{"compound": "hcp Lu(0001) on β-Zr2N2S(0001)", "method": "r²SCAN+rVV10 with HSE06 band edges", "remark": "this method failed a lab check: a barrier's change between two metals on one substrate", "electron barrier [eV]": -0.239, "hole barrier [eV]": 1.67}
{"compound": "bcc Na(111)/fcc Au(111) interface", "method": "r²SCAN+rVV10", "work of separation [J/m²]": 1.50, "shortest distance across [Å]": 2.84, "contact potential [eV]": -2.50}
{"compound": "fcc Al(111)/tetragonal MgSiAs2(100) interface, coincidence cell 4", "method": "r²SCAN+rVV10", "shortest distance across [Å]": 2.46, "interface dipole [eV]": -0.376}
{"compound": "vertical InOCl/phosphorene heterostructure of monolayers", "method": "r²SCAN+rVV10 with HSE06 band edges", "electron barrier from the lower sheet into the upper [eV]": -0.617}
{"compound": "fcc Ni(110) on trigonal GeO2(10-11)", "method": "r²SCAN+rVV10 with HSE06 band edges", "remark": "this method failed a lab check: a barrier's change between two metals on one substrate", "electron barrier [eV]": 1.04, "hole barrier [eV]": 4.39}
{"compound": "ZnPS3 on WSe2", "method": "HSE06 with r²SCAN's spin-orbit shift", "theoretical lower sheet's gap [eV]": 1.72, "theoretical upper sheet's gap [eV]": 3.43}
{"compound": "fcc Al(100)/olivine-type BeAl2O4(100) interface", "method": "r²SCAN+rVV10", "shortest distance across [Å]": 1.95, "interface dipole [eV]": 2.24}
{"compound": "rutile RuO2(101) on orthorhombic MgB4(001)", "method": "r²SCAN+rVV10 with HSE06 band edges", "remark": "this method failed a lab check: a barrier's change between two metals on one substrate", "electron barrier [eV]": 0.811, "hole barrier [eV]": -0.137}
{"compound": "orthorhombic Ti9Se2(010)/cubic LaMg(100) interface", "method": "r²SCAN+rVV10", "work of separation [J/m²]": 1.79, "shortest distance across [Å]": 2.75, "contact potential [eV]": 1.58}
{"compound": "beta-iron disilicide", "system": "(211) surface plane, no spin", "method": "r²SCAN", "surface energy [J/m2]": 2.19}
{"compound": "Fm-3m ZrN(100) on Fm-3m ErAs(100)", "method": "r²SCAN+rVV10", "work of separation [J/m²]": 1.21, "shortest distance across [Å]": 2.77, "contact potential [eV]": -1.94}
{"compound": "vertical MoxW1−xS2 (x = 0.25)/WTe2 heterostructure of monolayers", "method": "r²SCAN+rVV10 with HSE06 band edges", "electron barrier from the lower sheet into the upper [eV]": -0.280}